[BEEF-vdW on rescaled rev-vdW-DF2 geometries] Ru_Al defect 2.5 Å beneath the Al/Sc-terminated (111) surface of Al3Sc (remark: the same calculation in rev-vdW-DF2 missed its lab check on pure metals): substitution energy (Ru taken from solid Ru, Al returned to solid Al) = -0.14 eV, segregation energy (from the like site 4.9 Å deep, negative if this site is favored) = 0.04 eV